DFT results

GGA-PBEsol run on B27 SiTi, (100) biaxial strain, ε = +1% finished: longest distance from Si to its first shell of neighbours = 2.740 Å, strain normal to the (100) plane = -0.845 %
DFT-LDA run on Si2GeO6 (C222), +2% biaxial strain in the (001) plane finished: longest distance from Si to its first shell of neighbours = 1.616 Å, strain normal to the (001) plane = -2.588 %
GGA-PBE run on PbSiSn₂ (Pmm2), (001) biaxial strain, ε = +1.5% finished: longest distance from Si to its first shell of neighbours = 2.770 Å, strain normal to the (001) plane = -1.476 %
GGA-PBE run on GeIrPtSi (Pm), (001) biaxial strain, ε = -3% finished: longest distance from Si to its first shell of neighbours = 2.841 Å, strain normal to the (001) plane = 3.186 %
r²SCAN run on Si₄TiV (F222), (100) biaxial strain, ε = -1% finished: longest distance from Si to its first shell of neighbours = 2.741 Å, strain normal to the (100) plane = 0.323 %
GGA-PBEsol run on ordered Ge₀.₅Si₀.₅O₂ (Cmmm) finished: longest distance from Si to its first shell of neighbours = 1.799 Å
DFT-LDA run on Ge3Si (C2/m), +2% uniaxial strain along [001] finished: longest distance from Si to its first shell of neighbours = 2.422 Å, mean transverse strain = -0.389 %
GGA-PBEsol run on Mo₂Si₆W (C222), (010) biaxial strain, ε = -1% finished: longest distance from Si to its first shell of neighbours = 2.674 Å, strain normal to the (010) plane = 0.519 %
GGA-PBE run on LaPtInSi2 (Pmm2), +1% uniaxial strain along [100] finished: longest distance from Si to its first shell of neighbours = 2.722 Å, mean transverse strain = -0.368 %
GGA-PBEsol run on SiO2 (Ama2) finished: longest distance from Si to its first shell of neighbours = 1.622 Å
GGA-PBEsol run on ordered PdGe₀.₅Si₀.₅ (Pmn2₁), uniaxial [001] strain of -0.75% finished: longest distance from Si to its first shell of neighbours = 2.868 Å, mean transverse strain = 0.322 %